Relaxed structures from a DFT study of NiCl adsorbed on Si-terminated NiSi2(111) precovered with 6.1 I per nm²

They can include metastable forms and reference structures, such as a clean host or a free molecule. Learned potentials proposed many of the starting structures, and made any amorphous part.

A slab (ClI7Ni37Si72), relaxed in rev-vdW-DF2 with the first 54 atoms held:
117
Lattice="11.5344 0 0 -5.7672 9.9891 0 0 0 27.5" pbc="T T F"
Si 0 2.22 6
Si 3.845 2.22 6
Si 7.69 2.22 6
Si -1.922 5.55 6
Si 1.922 5.55 6
Si 5.767 5.55 6
Si -3.845 8.879 6
Si 0 8.879 6
Si 3.845 8.879 6
Ni 1.922 1.11 6.785
Ni 5.767 1.11 6.785
Ni 9.612 1.11 6.785
Ni 0 4.44 6.785
Ni 3.845 4.44 6.785
Ni 7.69 4.44 6.785
Ni -1.922 7.769 6.785
Ni 1.922 7.769 6.785
Ni 5.767 7.769 6.785
Si 0 0 7.57
Si 3.845 0 7.57
Si 7.69 0 7.57
Si -1.922 3.33 7.57
Si 1.922 3.33 7.57
Si 5.767 3.33 7.57
Si -3.845 6.659 7.57
Si 0 6.659 7.57
Si 3.845 6.659 7.57
Si 1.922 1.11 9.139
Si 5.767 1.11 9.139
Si 9.612 1.11 9.139
Si 0 4.44 9.139
Si 3.845 4.44 9.139
Si 7.69 4.44 9.139
Si -1.922 7.769 9.139
Si 1.922 7.769 9.139
Si 5.767 7.769 9.139
Ni 0 0 9.924
Ni 3.845 0 9.924
Ni 7.69 0 9.924
Ni -1.922 3.33 9.924
Ni 1.922 3.33 9.924
Ni 5.767 3.33 9.924
Ni -3.845 6.659 9.924
Ni 0 6.659 9.924
Ni 3.845 6.659 9.924
Si 0 2.22 10.709
Si 3.845 2.22 10.709
Si 7.69 2.22 10.709
Si -1.922 5.55 10.709
Si 1.922 5.55 10.709
Si 5.767 5.55 10.709
Si -3.845 8.879 10.709
Si 0 8.879 10.709
Si 3.845 8.879 10.709
Si -1.904 3.321 12.29
Si 1.964 3.331 12.292
Si 5.803 3.306 12.297
Si 0.015 6.643 12.298
Si 3.882 6.64 12.302
Si 7.698 6.639 12.299
Si -5.74 9.984 12.294
Si -1.9 9.971 12.296
Si 1.947 9.963 12.295
Ni 0.037 2.228 13.019
Ni 3.881 2.201 13.029
Ni 7.727 2.187 13.042
Ni -1.919 5.536 13.033
Ni 1.956 5.552 13.033
Ni -3.826 8.863 13.031
Ni 0.019 8.86 13.039
Ni 3.881 8.864 13.033
Ni 5.791 5.509 13.067
Si 1.949 1.099 13.823
Si 5.793 1.095 13.848
Si 9.66 1.093 13.824
Si 0.023 4.447 13.814
Si 5.793 7.741 13.838
Si -1.909 7.75 13.837
Si 1.953 7.761 13.843
Si 3.856 4.413 13.875
Si 7.715 4.401 13.879
Si 0.033 2.245 15.43
Si 3.878 2.176 15.482
Si 7.748 2.162 15.473
Si -1.926 5.529 15.489
Si 1.948 5.534 15.492
Si 5.795 5.465 15.545
Si 0.021 8.84 15.488
Si 3.909 8.819 15.482
Si -3.825 8.851 15.491
Ni 9.684 1.042 16.076
Ni 1.937 1.086 16.074
Ni 5.807 1.069 16.11
Ni 3.837 4.383 16.147
Ni 0.002 4.463 16.066
Ni 5.812 7.697 16.093
Ni -1.907 7.754 16.094
Ni 1.968 7.761 16.105
Ni 7.735 4.351 16.157
Si 1.966 9.967 16.937
Si -1.845 3.246 17.006
Si 1.876 3.282 16.978
Si 5.782 3.272 17.012
Si -3.805 6.607 16.986
Si 3.872 6.621 16.991
Si 0.024 6.659 16.956
Si -5.707 9.975 16.962
Si -1.906 9.97 16.971
Ni 10.385 1.617 18.427
Cl 5.861 9.594 19.078
I 3.715 0.092 19.448
I 8.189 0.545 19.429
I 0.724 3.028 19.409
I 0.084 6.891 19.424
I 5.599 3.341 19.489
I -3.713 6.448 19.463
I 3.81 6.654 19.471

A slab (ClI7Ni37Si72), relaxed in rev-vdW-DF2 with the first 54 atoms held:
117
Lattice="11.5344 0 0 -5.7672 9.9891 0 0 0 27.5" pbc="T T F"
Si 0 2.22 6
Si 3.845 2.22 6
Si 7.69 2.22 6
Si -1.922 5.55 6
Si 1.922 5.55 6
Si 5.767 5.55 6
Si -3.845 8.879 6
Si 0 8.879 6
Si 3.845 8.879 6
Ni 1.922 1.11 6.785
Ni 5.767 1.11 6.785
Ni 9.612 1.11 6.785
Ni 0 4.44 6.785
Ni 3.845 4.44 6.785
Ni 7.69 4.44 6.785
Ni -1.922 7.769 6.785
Ni 1.922 7.769 6.785
Ni 5.767 7.769 6.785
Si 0 0 7.57
Si 3.845 0 7.57
Si 7.69 0 7.57
Si -1.922 3.33 7.57
Si 1.922 3.33 7.57
Si 5.767 3.33 7.57
Si -3.845 6.659 7.57
Si 0 6.659 7.57
Si 3.845 6.659 7.57
Si 1.922 1.11 9.139
Si 5.767 1.11 9.139
Si 9.612 1.11 9.139
Si 0 4.44 9.139
Si 3.845 4.44 9.139
Si 7.69 4.44 9.139
Si -1.922 7.769 9.139
Si 1.922 7.769 9.139
Si 5.767 7.769 9.139
Ni 0 0 9.924
Ni 3.845 0 9.924
Ni 7.69 0 9.924
Ni -1.922 3.33 9.924
Ni 1.922 3.33 9.924
Ni 5.767 3.33 9.924
Ni -3.845 6.659 9.924
Ni 0 6.659 9.924
Ni 3.845 6.659 9.924
Si 0 2.22 10.709
Si 3.845 2.22 10.709
Si 7.69 2.22 10.709
Si -1.922 5.55 10.709
Si 1.922 5.55 10.709
Si 5.767 5.55 10.709
Si -3.845 8.879 10.709
Si 0 8.879 10.709
Si 3.845 8.879 10.709
Si -1.894 3.324 12.293
Si 1.952 3.326 12.3
Si 5.784 3.319 12.293
Si -3.818 6.639 12.3
Si 3.867 6.639 12.303
Si 0.029 6.651 12.3
Si -5.736 9.974 12.294
Si -1.895 9.977 12.288
Si 1.945 9.979 12.287
Ni 0.035 2.211 13.027
Ni 3.87 2.2 13.046
Ni 7.708 2.216 13.015
Ni -1.89 5.538 13.04
Ni 5.793 5.534 13.048
Ni -3.811 8.859 13.037
Ni 0.028 8.874 13.036
Ni 3.867 8.86 13.021
Ni 1.945 5.543 13.061
Si 1.946 1.093 13.846
Si 9.634 1.101 13.806
Si 5.791 7.761 13.828
Si 5.804 1.107 13.865
Si 0.023 4.424 13.874
Si 3.869 4.419 13.85
Si 7.72 4.423 13.861
Si -1.885 7.753 13.851
Si 1.942 7.767 13.868
Si 0.071 2.203 15.466
Si 3.894 2.189 15.491
Si 7.754 2.195 15.452
Si -1.872 5.519 15.507
Si 1.947 5.544 15.54
Si 5.814 5.506 15.524
Si -3.782 8.836 15.472
Si 3.89 8.838 15.459
Si 0.046 8.877 15.471
Ni 9.71 1.061 16.03
Ni 1.976 1.059 16.11
Ni 5.834 1.095 16.141
Ni 0.027 4.389 16.15
Ni 3.873 4.413 16.104
Ni 7.754 4.408 16.13
Ni -1.856 7.744 16.114
Ni 5.817 7.736 16.077
Ni 1.967 7.791 16.138
Si -5.728 9.953 16.93
Si -1.86 9.964 16.946
Si 1.968 3.283 16.988
Si 5.822 3.311 16.987
Si -3.795 6.642 16.976
Si 0.052 6.64 16.99
Si 3.895 6.643 16.973
Si 7.744 0.026 17.11
Si 9.617 3.266 17.121
Ni 9.195 1.331 18.337
Cl 11.44 0.011 19.038
I 3.903 6.686 19.438
I -3.758 6.972 19.44
I 2.015 3.026 19.454
I 5.83 3.351 19.454
I 0.046 6.648 19.473
I -1.858 3.386 19.78
I 1.813 9.957 19.781

A slab (ClI7Ni37Si72), relaxed in rev-vdW-DF2 with the first 54 atoms held:
117
Lattice="11.5344 0 0 -5.7672 9.9891 0 0 0 27.5" pbc="T T F"
Si 0 2.22 6
Si 3.845 2.22 6
Si 7.69 2.22 6
Si -1.922 5.55 6
Si 1.922 5.55 6
Si 5.767 5.55 6
Si -3.845 8.879 6
Si 0 8.879 6
Si 3.845 8.879 6
Ni 1.922 1.11 6.785
Ni 5.767 1.11 6.785
Ni 9.612 1.11 6.785
Ni 0 4.44 6.785
Ni 3.845 4.44 6.785
Ni 7.69 4.44 6.785
Ni -1.922 7.769 6.785
Ni 1.922 7.769 6.785
Ni 5.767 7.769 6.785
Si 0 0 7.57
Si 3.845 0 7.57
Si 7.69 0 7.57
Si -1.922 3.33 7.57
Si 1.922 3.33 7.57
Si 5.767 3.33 7.57
Si -3.845 6.659 7.57
Si 0 6.659 7.57
Si 3.845 6.659 7.57
Si 1.922 1.11 9.139
Si 5.767 1.11 9.139
Si 9.612 1.11 9.139
Si 0 4.44 9.139
Si 3.845 4.44 9.139
Si 7.69 4.44 9.139
Si -1.922 7.769 9.139
Si 1.922 7.769 9.139
Si 5.767 7.769 9.139
Ni 0 0 9.924
Ni 3.845 0 9.924
Ni 7.69 0 9.924
Ni -1.922 3.33 9.924
Ni 1.922 3.33 9.924
Ni 5.767 3.33 9.924
Ni -3.845 6.659 9.924
Ni 0 6.659 9.924
Ni 3.845 6.659 9.924
Si 0 2.22 10.709
Si 3.845 2.22 10.709
Si 7.69 2.22 10.709
Si -1.922 5.55 10.709
Si 1.922 5.55 10.709
Si 5.767 5.55 10.709
Si -3.845 8.879 10.709
Si 0 8.879 10.709
Si 3.845 8.879 10.709
Si -1.896 3.329 12.282
Si 1.96 3.332 12.3
Si 5.793 3.316 12.293
Si -3.82 6.643 12.301
Si 0.021 6.647 12.302
Si 3.866 6.627 12.303
Si -5.734 9.974 12.293
Si -1.89 9.978 12.301
Si 1.942 9.966 12.287
Ni 0.037 2.225 13.013
Ni 3.88 2.208 13.045
Ni 7.717 2.205 13.015
Ni -1.903 5.536 13.043
Ni 3.87 8.845 13.011
Ni -3.809 8.865 13.035
Ni 0.027 8.865 13.041
Ni 1.937 5.545 13.074
Ni 5.8 5.526 13.054
Si 1.948 1.104 13.828
Si 9.649 1.088 13.754
Si -1.89 7.751 13.848
Si 5.792 7.753 13.831
Si 5.802 1.099 13.862
Si 0.015 4.431 13.876
Si 3.867 4.427 13.86
Si 7.719 4.41 13.862
Si 1.949 7.766 13.877
Si 0.077 2.235 15.43
Si 7.778 2.167 15.421
Si 3.895 8.819 15.442
Si 3.919 2.198 15.519
Si -1.894 5.512 15.505
Si 5.822 5.498 15.527
Si -3.784 8.856 15.492
Si 0.05 8.863 15.508
Si 1.944 5.547 15.561
Ni 9.749 1.045 15.961
Ni 1.978 1.095 16.081
Ni 5.857 1.086 16.134
Ni 3.871 4.421 16.117
Ni 7.75 4.362 16.135
Ni -1.875 7.746 16.102
Ni 5.828 7.733 16.086
Ni 0.007 4.409 16.157
Ni 1.976 7.794 16.156
Si -5.707 9.964 16.914
Si 9.612 3.147 17.048
Si 1.953 3.295 16.992
Si 5.813 3.293 16.995
Si -3.794 6.621 16.972
Si 3.904 6.65 16.99
Si 0.036 6.655 16.999
Si -1.87 9.973 16.979
Si 7.782 0.069 17.098
Ni 9.434 1.128 18.303
Cl 11.491 0.045 19.055
I 3.779 0.024 19.449
I -3.772 6.568 19.448
I 1.681 3.295 19.463
I 5.718 3.361 19.46
I 0.052 6.739 19.472
I 3.885 6.774 19.456
I 7.862 0.254 19.989

A slab (ClI7Ni37Si72), relaxed in rev-vdW-DF2 with the first 54 atoms held:
117
Lattice="11.5344 0 0 -5.7672 9.9891 0 0 0 27.5" pbc="T T F"
Si 0 2.22 6
Si 3.845 2.22 6
Si 7.69 2.22 6
Si -1.922 5.55 6
Si 1.922 5.55 6
Si 5.767 5.55 6
Si -3.845 8.879 6
Si 0 8.879 6
Si 3.845 8.879 6
Ni 1.922 1.11 6.785
Ni 5.767 1.11 6.785
Ni 9.612 1.11 6.785
Ni 0 4.44 6.785
Ni 3.845 4.44 6.785
Ni 7.69 4.44 6.785
Ni -1.922 7.769 6.785
Ni 1.922 7.769 6.785
Ni 5.767 7.769 6.785
Si 0 0 7.57
Si 3.845 0 7.57
Si 7.69 0 7.57
Si -1.922 3.33 7.57
Si 1.922 3.33 7.57
Si 5.767 3.33 7.57
Si -3.845 6.659 7.57
Si 0 6.659 7.57
Si 3.845 6.659 7.57
Si 1.922 1.11 9.139
Si 5.767 1.11 9.139
Si 9.612 1.11 9.139
Si 0 4.44 9.139
Si 3.845 4.44 9.139
Si 7.69 4.44 9.139
Si -1.922 7.769 9.139
Si 1.922 7.769 9.139
Si 5.767 7.769 9.139
Ni 0 0 9.924
Ni 3.845 0 9.924
Ni 7.69 0 9.924
Ni -1.922 3.33 9.924
Ni 1.922 3.33 9.924
Ni 5.767 3.33 9.924
Ni -3.845 6.659 9.924
Ni 0 6.659 9.924
Ni 3.845 6.659 9.924
Si 0 2.22 10.709
Si 3.845 2.22 10.709
Si 7.69 2.22 10.709
Si -1.922 5.55 10.709
Si 1.922 5.55 10.709
Si 5.767 5.55 10.709
Si -3.845 8.879 10.709
Si 0 8.879 10.709
Si 3.845 8.879 10.709
Si -1.897 3.302 12.301
Si 1.943 3.31 12.286
Si 5.786 3.306 12.3
Si -3.828 6.641 12.299
Si 0.025 6.638 12.286
Si 3.858 6.639 12.298
Si -5.753 9.979 12.301
Si -1.902 9.977 12.288
Si 1.946 9.969 12.294
Ni 3.863 2.202 13.037
Ni 7.707 2.193 13.045
Ni -1.897 5.522 13.026
Ni 1.942 5.524 13.036
Ni 5.781 5.526 13.041
Ni -3.828 8.87 13.027
Ni 0.027 8.862 13.012
Ni 3.86 8.855 13.046
Ni 0.034 2.206 13.066
Si 9.637 1.091 13.843
Si 7.714 4.42 13.827
Si -1.901 7.75 13.816
Si 5.791 7.753 13.828
Si 1.953 1.087 13.882
Si 5.779 1.081 13.857
Si 0.023 4.428 13.88
Si 3.857 4.416 13.852
Si 1.93 7.744 13.856
Si 0 8.828 15.448
Si 0.062 2.203 15.516
Si 3.877 2.188 15.473
Si 7.71 2.163 15.518
Si -1.886 5.489 15.464
Si 1.957 5.513 15.468
Si 5.794 5.515 15.504
Si 3.852 8.845 15.52
Si -3.837 8.866 15.467
Ni -1.952 7.7 16.043
Ni 5.775 1.05 16.12
Ni 9.658 1.083 16.096
Ni 3.879 4.405 16.115
Ni 7.718 4.393 16.078
Ni 1.92 7.723 16.12
Ni 5.786 7.739 16.081
Ni 1.994 1.064 16.169
Ni 0.039 4.444 16.168
Si -3.819 6.623 16.94
Si -1.898 3.3 16.969
Si 1.968 3.306 16.966
Si 5.799 3.282 16.97
Si 3.863 6.632 16.971
Si -5.737 9.949 16.973
Si 1.935 9.941 16.979
Si 0.017 6.689 17.13
Si -1.842 9.915 17.136
Ni -1.435 8.002 18.344
Cl -3.803 6.629 19.042
I 5.762 3.334 19.443
I -1.831 3.364 19.438
I 3.899 6.58 19.446
I -5.643 9.973 19.441
I 1.986 9.969 19.442
I 3.863 0.038 19.82
I 0.085 6.571 19.809
